DFT results

| Formula | Space group | System | Method | Remark | Lowest principal value of the elastic dipole (positive if it expands the crystal) (charge +1, Fermi level at the valence band top) [eV] | Middle principal value of the elastic dipole (positive if it expands the crystal) (charge +1, Fermi level at the valence band top) [eV] | Highest principal value of the elastic dipole (positive if it expands the crystal) (charge +1, Fermi level at the valence band top) [eV] |
|---|---|---|---|---|---|---|---|
| indium gallium zinc oxide | P2/m | interstitial hydrogen atom, cation-ordered supercell, global-minimum configuration found per charge state | r²SCAN | not checked against measurements | 1.9 | 4.9 | 10.5 |